First-principles data

| Compound | Symmetry | Functional | ε′(633 nm) | Im(ε) at 633 nm |
|---|---|---|---|---|
| CuIn3Ga3Ge2 | P-62m | r²SCAN | -39 | 33 |
| Mg10AuBi4 | I4/m | r2SCAN+rVV10 | 11 | 19 |
| YGa$_{4}$ | Imma | r²SCAN | -20 | 40 |
| Sc$_{4}$Ag$_{2}$ZnIn | R$\bar{3}$m | r²SCAN | 1.7 | 12 |
| Y$_{3}$Ru$_{2}$Ga$_{9}$ | Immm | r²SCAN | 8.8 | 26 |
| SrAu2ZnGe | Imm2 | r²SCAN | 1.6 | 26 |
| Ba$_{2}$Pt | P4$_{2}$/mnm | r²SCAN | -4.7 | 8.4 |
| Y3RuIr2In2Sn | Amm2 | r²SCAN | -1.1 | 16 |
| Ba$_{3}$Zn$_{2}$In$_{3}$ | Cmcm | r²SCAN | 0.06 | 14 |
| Sr$_{2}$Pt$_{3}$AuBi$_{4}$ | P$\bar{4}$m2 | r2SCAN+rVV10 | -3.8 | 17 |
| Ba$_{2}$LaF$_{8}$ | Immm | r²SCAN | 1.6 | 0.33 |
| ScMnPd2 | Fm-3m | r²SCAN | -1.2 | 5.1 |
| Ca$_{2}$LaCu$_{4}$Ga$_{2}$ | C2/m | r²SCAN | -9.5 | 13 |
| La$_{3}$Cu$_{6}$Ga$_{5}$ | Immm | r²SCAN | -2.6 | 19 |
| MgRhGa | P$\bar{6}$m2 | r²SCAN | -0.56 | 17 |
| Ta4Ir2N | Fd-3m | r²SCAN | -4.5 | 20 |